Simulation summary

H_i–Mg_Al in wurtzite aluminium nitride (P6_3mc) (charge 0, Cs symmetry, atom: the defect's H, with 1 N as neighbours) was studied in DFT-r2SCAN, where its on-site force constant (stiffest axis, with all other atoms held) equals 36.6 eV/Å², its on-site force constant (middle axis, with all other atoms held) equals 3.48 eV/Å², its on-site force constant (softest axis, with all other atoms held) equals 3.38 eV/Å² and its harmonic zero-point energy with H less that with D equals 89 meV.
N_O–Al_Y in cubic yttrium sesquioxide (Ia-3) (charge +4, C1 symmetry, atom: the defect's Al, with 3 O, 1 N and 1 Y as neighbours) was studied in DFT-r2SCAN, where its on-site force constant (stiffest axis, with all other atoms held) equals 37.2 eV/Å², its on-site force constant (middle axis, with all other atoms held) equals 25.8 eV/Å² and its on-site force constant (softest axis, with all other atoms held) equals 22.6 eV/Å².
N_O–F_O in C-type scandium sesquioxide (charge -1, C1 symmetry, atom: the defect's F, with 4 Sc as neighbours) was studied in DFT-r2SCAN, where its on-site force constant (stiffest axis, with all other atoms held) equals 11.6 eV/Å², its on-site force constant (middle axis, with all other atoms held) equals 5.86 eV/Å² and its on-site force constant (softest axis, with all other atoms held) equals 3.11 eV/Å².
Within DFT-r2SCAN, Y_Zr–N_O in hafnium zirconate (HfZrO4) (Pc) (polar orthorhombic phase, Hf and Zr in alternate (001) planes, charge +3, at a 3-fold site of O, C1 symmetry, atom: the defect's N, with 2 O, 2 Hf and 1 Y as neighbours) is found to have an on-site force constant (stiffest axis, with all other atoms held) of 41.9 eV/Å², an on-site force constant (middle axis, with all other atoms held) of 32.9 eV/Å² and an on-site force constant (softest axis, with all other atoms held) of 9.83 eV/Å².
H_i–B_In in ZB indium monophosphide (charge +1, C3v symmetry, atom: the defect's H, with 1 P as neighbours) was studied in DFT-r2SCAN, where its on-site force constant (stiffest axis, with all other atoms held) equals 19.6 eV/Å², its on-site force constant (middle axis, with all other atoms held) equals 1.12 eV/Å², its on-site force constant (softest axis, with all other atoms held) equals 1.11 eV/Å² and its harmonic zero-point energy with H less that with D equals 61 meV.
Within DFT-r2SCAN, As on Si's site next to interstitial N in 4H-SiC (P63mc) (4H polytype, charge +1, C1 symmetry, atom: the defect's N, with 1 C and 2 Si as neighbours) is found to have an on-site force constant (stiffest axis, with all other atoms held) of 55.1 eV/Å², an on-site force constant (middle axis, with all other atoms held) of 42.0 eV/Å² and an on-site force constant (softest axis, with all other atoms held) of 6.37 eV/Å².
Si_B–O_N in boron nitride (BN) (F-43m) (charge 0, Cs symmetry, atom: the defect's O, with 2 B and 1 Si as neighbours) was studied in DFT-r2SCAN, where its on-site force constant (stiffest axis, with all other atoms held) equals 43.5 eV/Å², its on-site force constant (middle axis, with all other atoms held) equals 40.5 eV/Å² and its on-site force constant (softest axis, with all other atoms held) equals 17.0 eV/Å².
Within DFT-r2SCAN, the C_i defect in zinc-blende gallium monoarsenide (F-43m) (charge 0, Cs but nearly C2v symmetry, atom: the defect's C, with 1 As and 2 Ga as neighbours) (remark: the ground state's spin is unsure) is found to have an on-site force constant (stiffest axis, with all other atoms held) of 24.0 eV/Å², an on-site force constant (middle axis, with all other atoms held) of 20.8 eV/Å² and an on-site force constant (softest axis, with all other atoms held) of 2.57 eV/Å².
Be_i–Be_Ga in hexagonal gallium mononitride (charge +1, Cs symmetry, atom: the defect's Be with the longer distance to its nearest N, with 4 N, 1 Be and 3 Ga as neighbours) was studied in DFT-r2SCAN, where its on-site force constant (stiffest axis, with all other atoms held) equals 17.8 eV/Å², its on-site force constant (middle axis, with all other atoms held) equals 13.8 eV/Å² and its on-site force constant (softest axis, with all other atoms held) equals 6.57 eV/Å².
Within DFT-r2SCAN, H_i–H_i in cubic zinc monosulfide (charge 0, D2d symmetry, atom: the other of the defect's two H, with 1 H as neighbours) is found to have an on-site force constant (stiffest axis, with all other atoms held) of 34.4 eV/Å², an on-site force constant (middle axis, with all other atoms held) of 1.80 eV/Å², an on-site force constant (softest axis, with all other atoms held) of 0.52 eV/Å² and a harmonic zero-point energy with H less that with D of 60 meV.